CsTh6Zn2Al7Si7As2 (P-6m2), (0001) surface
functional: r²SCAN
surface energy: 0.38 J/m2

CaZnN2H4F2 (Cmcm, #63)
functional: HSE
calculated least direct gap: 5.18 eV
density: 2.77 g/cm³
energy above competing phases: 120 meV/atom

TlAg6Pd12 (R-3, #148)
functional: r²SCAN
shear modulus: 46 GPa
Young's modulus: 124 GPa

BeSe (P42/mnm, #136)
functional: r²SCAN+rVV10
net magnetic moment: 0.00 μB/atom

Al2Mg23Sr47P48 (Pm, #6)
functional: LAK
volume: 27.2 Å³/atom

(101)-oriented GaCo3FeTi2Ge surface (P4/nmm, #129)
functional: r²SCAN
work function: 3.88 eV

(0001)-oriented Hg2Zr3C2 surface (R-3m, #166)
functional: r²SCAN
adsorption energy of whole H2O in r2SCAN: -0.30 eV

KVO3·H2O (P212121, #19)
functional: HSE
calculated least direct gap: 4.82 eV

V2LaSrO6 (Fm-3m, #225)
functional: r²SCAN
shear modulus: 103 GPa
Young's modulus: 264 GPa

Cs3NbS4 (Pnma)
functional: HSE
volume: 37.3 Å³/atom

Sc2AsS (P63/mmc, #194)
functional: GGA-PBEsol
net magnetic moment: 0.00 μB/atom

Al3ZnGeN5 (P1, #1), ion: Cu, by: interstitial, directions: 1
functional: a search for hops corrected in HSE06 (with a learned potential, which alone relaxed some or all structures)
migration barrier for interstitial Cu along the easiest path, by HSE06: 1.82 eV